a free-standing (112) film of 8 cation layers cut from tetragonal (P42/nmc) HfO2, indexed on a 3.6 × 3.6 × 5.2 Å cell, at +1.5% biaxial strain, bare | r²SCAN+rVV10 (remark: not checked against measurements; it may have no barrier to the lower form; only metastable) | mean cation Bader charge in cation layer 1 (counted from the face with the higher vacuum level) 2.57 e | mean cation Bader charge in cation layer 2 (counted from the face with the higher vacuum level) 2.62 e | mean cation Bader charge in cation layer 3 (counted from the face with the higher vacuum level) 2.68 e | mean cation Bader charge in cation layer 4 (counted from the face with the higher vacuum level) 2.67 e | mean cation Bader charge in cation layer 5 (counted from the face with the higher vacuum level) 2.65 e | mean cation Bader charge in cation layer 6 (counted from the face with the higher vacuum level) 2.65 e
vacuum-separated Hf0.5Zr0.5O2 (111) slab containing 5 cation planes and constructed from the non-centrosymmetric orthorhombic structure (space group Pca2_1), polar axis c, Hf and Zr in alternate planes, with 1 × (O²⁻ added on the positive face and O²⁻ taken off on the negative face) per 45 Å² cell | r²SCAN+rVV10 (remark: not checked against measurements; it may have no barrier to the lower form; only metastable) | mean cation Bader charge in cation layer 1 (counted from the polarization's positive face) 2.61 e | mean cation Bader charge in cation layer 2 (counted from the polarization's positive face) 2.66 e | mean cation Bader charge in cation layer 3 (counted from the polarization's positive face) 2.66 e | mean cation Bader charge in cation layer 4 (counted from the polarization's positive face) 2.66 e | mean cation Bader charge in cation layer 5 (counted from the polarization's positive face) 2.63 e